## V6IrGe (Pm-3)
r2SCAN-L results
density of states N(E) averaged over approximately E_F ± 0.2 eV: 1.056 states/eV per atom

## YPd (Cmcm, orthorhombic), +2.4% uniaxial deformation along [010]
MEAM (force field) results
V/N: 22.0 Å³ per atom

## Sr3TaVO8 (R3m)
DFT (PBEsol) results
E_form: -2.95 eV per atom

## InGaBP₃ (P6₃mc, hexagonal)
PET-MAD-S 1.6 (machine-learned potential) results
C44: 42.58 GPa
polycrystalline Poisson's ratio ν (Hill average): 0.266
H_V (empirical estimate): 7.314 GPa
polycrystalline P-wave velocity: 6.006 km/s
transverse elastic wave velocity in the polycrystal: 3.392 km/s
θ_D from elastic constants: 421.3 K